{"compound": "the reaction CH2C(C)O* + O* → CHC(C)O* + OH* on Mo(110)", "method": "harmonic transition-state theory on r²SCAN+rVV10//rev-vdW-DF2", "remark": "the same calculation in rev-vdW-DF2 missed its lab check on barriers", "common logarithm of the rate constant of the forward reaction in s⁻¹ per site, at 200 °C and unit coverages": -4.8, "common logarithm of the rate constant of the forward reaction in s⁻¹ per site, at 300 °C and unit coverages": -1.7, "common logarithm of the rate constant of the forward reaction in s⁻¹ per site, at 400 °C and unit coverages": 0.5, "common logarithm of the rate constant of the back reaction in s⁻¹ per site, at 300 °C and unit coverages": 8.1}
{"compound": "the reaction CHOH* → HCO* + H* on Ru(10-11)", "method": "harmonic transition-state theory on r²SCAN+rVV10//rev-vdW-DF2", "remark": "the same calculation in rev-vdW-DF2 missed its lab check on barriers", "decadic logarithm of the forward rate coefficient in s⁻¹ at 200 °C": 7.9, "decadic logarithm of the forward rate coefficient in s⁻¹ at 300 °C": 8.9, "decadic logarithm of the forward rate coefficient in s⁻¹ at 400 °C": 9.6, "common logarithm of the rate constant of the back reaction in s⁻¹ per site, at 300 °C and unit coverages": -1.7}